{"formula": "Y diffusion along the symmetric tilt grain boundary of hcp Ru with boundary plane (10-11) and tilt axis [1-210]", "xc": "RPBE", "remark": "the same calculation in r2SCAN missed its lab check", "relative energy of substitutional Y, referenced to the most stable Y state there [eV]": 0.00, "relative energy of the substitutional Y–vacancy pair on Ru sites, referenced to the most stable Y state there [eV]": 0.95}